Calculated properties

r²SCAN predicts that La3Al5 [Cmcm] has a density of electronic states at εF of 0.64 per eV per atom.

r²SCAN gives orthorhombic Pu2Pt3Si5 [Ibam] a density of electronic states at εF of 0.49 per eV per atom.

r²SCAN gives tetragonal Y2RuCu3Ga4 [P-4m2] a density of electronic states at εF of 0.38 per eV per atom.

r²SCAN+rVV10 predicts that monoclinic Sn4SiAs6 [Cc] has a density of electronic states at εF of 0.064 per eV per atom.

r²SCAN predicts that LaRh2Sn2 [P4/nmm] has a density of electronic states at εF of 0.63 per eV per atom.

r²SCAN gives orthorhombic HfTi2Mo [Immm] a density of electronic states at εF of 1.00 per eV per atom.

r²SCAN gives Fe5Pd [Cmmm] a density of electronic states at εF of 0.58 per eV per atom.

r²SCAN gives orthorhombic Y2Au3Ga5 [Cmc2_1] a density of electronic states at εF of 0.29 per eV per atom.

r²SCAN gives orthorhombic CaCo2Ga5 [Immm] a density of electronic states at εF of 0.57 per eV per atom.

r²SCAN gives tetragonal Ca2Pt4Zn3Al [P-4m2] a density of electronic states at εF of 0.32 per eV per atom.

r²SCAN predicts that hexagonal LaAgSn [P-6m2] has a density of electronic states at εF of 0.71 per eV per atom.

r²SCAN predicts that tetragonal Ca2Ag3InAl4 [P-4m2] has a density of electronic states at εF of 0.43 per eV per atom.

r²SCAN predicts that orthorhombic V12Zn3Ga [Pmmm] has a density of electronic states at εF of 1.00 per eV per atom.

r²SCAN+U predicts that FeTiO4 [I-4m2] has a density of electronic states at εF of 0.058 per eV per atom.

r²SCAN gives rhombohedral Ba4ZnIr3O12 [R-3m] a density of electronic states at εF of 0.51 per eV per atom.

r²SCAN predicts that tetragonal CaSn2Ge [P4/mmm] has a density of electronic states at εF of 0.29 per eV per atom.

r²SCAN gives orthorhombic SrAg2In5 [Immm] a density of electronic states at εF of 0.31 per eV per atom.

r²SCAN+U gives orthorhombic PtCr2O6 [Pnnm] a density of electronic states at εF of 0.15 per eV per atom.

r²SCAN+rVV10 gives orthorhombic Y5PtSb2 [Pnma] a density of electronic states at εF of 0.46 per eV per atom.

r²SCAN predicts that YbMn2 [Ama2] has a density of electronic states at εF of 1.07 per eV per atom.

r²SCAN gives monoclinic ZrAgAu [P2_1/m] a density of electronic states at εF of 0.29 per eV per atom.

r²SCAN predicts that RuCuZn [P4/nmm] has a density of electronic states at εF of 0.50 per eV per atom.

r²SCAN gives hexagonal TbRh3B2 [P6/mmm] a density of electronic states at εF of 0.36 per eV per atom.

r²SCAN gives tetragonal MgMn2Pt3 [P4/mmm] a density of electronic states at εF of 0.22 per eV per atom.